Ca$_5$Mg (No. 65)
functional: r²SCAN
EFG V$_{zz}$ (Mg): 0.04 ×10²¹ V/m²
η$_Q$(Mg): 0.14
absolute value of eQV_zz/h at the magnesium nucleus: 0.210 MHz
frequency of the uppermost Mg NQR line: 0.063 MHz

Ru3DyB2 (No. 191)
functional: r²SCAN
EFG V$_{zz}$ (Ru): -6.75 ×10²¹ V/m²
η$_Q$(Ru): 0.78
absolute value of eQV_zz/h at the ruthenium nucleus: 75.1 MHz
frequency of the uppermost Ru NQR line: 20.6 MHz
EFG V$_{zz}$ (B): -0.17 ×10²¹ V/m²
η$_Q$(B): 0.00

V$_2$Pd$_9$Ga (No. 123)
functional: r²SCAN
EFG V$_{zz}$ (V): -2.06 ×10²¹ V/m²
η$_Q$(V): 0.00
absolute value of eQV_zz/h at the vanadium nucleus: 2.59 MHz
frequency of the uppermost V NQR line: 0.554 MHz
EFG V$_{zz}$ (Ga): 0.64 ×10²¹ V/m²
η$_Q$(Ga): 0.00

Sc$_3$MgZn$_2$ (No. 123)
functional: r²SCAN
EFG V$_{zz}$ (Mg): 0.11 ×10²¹ V/m²
η$_Q$(Mg): 0.00
absolute value of eQV_zz/h at the magnesium nucleus: 0.518 MHz
frequency of the uppermost Mg NQR line: 0.156 MHz
EFG V$_{zz}$ (Zn): -0.18 ×10²¹ V/m²
η$_Q$(Zn): 0.00